Simulation summary

compound, space group, case, theory, remark, result
gas-phase dissociative ionization e⁻ + IrCp(OH2) → IrCp⁺ + H2O + 2 e⁻, -, -, CCSD(T)//ωB97X-D3(BJ), not checked against measurements; a ground state's spin is unsure, thermodynamic threshold energy at 0 K 7.35 eV
NbAs, I41md, "free-standing 1.13 nm thick (112) film, 10 atomic layers, unlike faces with the top one Nb-terminated, with 3.2 Cl atoms/nm² adsorbed in an ordered layer on the top face, 300 K, current along [1-10]", PBEsol on rescaled r2SCAN geometries, not checked against measurements; functionals differ widely on its moments, width-normalised Sharvin conductance GSh/W 2.75 G₀/nm; area-specific ballistic conductance G_bal/A 0.190 ×10¹⁵ S/m²; ballistic conductance per unit area normalised by its bulk value 3.08; conductivity relative to bulk at the same constant relaxation time 1.08; majority-spin ballistic conductance fraction G_maj/(G_maj + G_min) 52 %; ballistic conductance relative to the clean film along the same crystal direction 0.773
gaseous TiCpCl2, -, name: dichloro(cyclopentadienyl)titanium, binary-encounter-Bethe (BEB) theory on Hartree-Fock orbitals with an ωB97M-V threshold, not checked against measurements, electron-impact TICS at 10 eV 0.160 Å²; electron-impact TICS at 12 eV 0.787 Å²; electron-impact TICS at 15 eV 2.94 Å²
hafnium-doped wurtzite AlN (6.25% of the cation sites) with 2.08% compensating cation vacancies, -, "(0001) film at -2% biaxial strain, one quasi-random Al44Hf3N48 cell, uniform polarization reversal through the layered hexagonal structure", DFT-r2SCAN, the same calculation in r2SCAN+rVV10 missed its lab check; real films switch at far lower fields, "ideal coercive field from the steepest point of the switching energy profile, forward 39.5 MV/cm; Ec (intrinsic, max. path slope, backward) 39.5 MV/cm"